First-principles data

[DFT-r2SCAN] Ce₂PtP₂O in C2/m: nearest neighbours (P–P) = 2.18 Å, nearest neighbours (Pt–P) = 2.33 Å, nearest neighbours (Ce–O) = 2.36 Å
[DFT-r2SCAN] ScTi5Ru6 in Immm: states at the Fermi level = 0.23 per eV per atom